DFT results

## cubic SrCu7O12 [Im-3, No. 204], F incorporated on the O sublattice (F_O), site fraction 1/24
r2SCAN meta-GGA results
ΔE_sub: -2.04 eV

## monoclinic CoNiInSb [P2_1, No. 4], (001) slab, 15.3 Å thick layer
HSE06 hybrid DFT results
theoretical bandgap energy: 0.00 eV

## NbSe2I2, neutral Nb vacancy in a sheet, 30-atom cell
r2SCAN meta-GGA results
theoretical largest spacing between adjacent energy levels near the Fermi level: 0.662 eV
theoretical gap between the highest occupied and lowest unoccupied levels: 0.000 eV

## CrWN2 [Cm], neutral Cr-on-N antisite (site 1 of 2), 32-atom cell
r2SCAN meta-GGA results
remark: doubtful
DOS within ~0.4 eV of EF: 0.382 states/eV per atom
spin polarization around the Fermi energy: -2.97 %
total magnetic moment per cell: 1.916 μB
largest on-site spin moment: 2.752 μB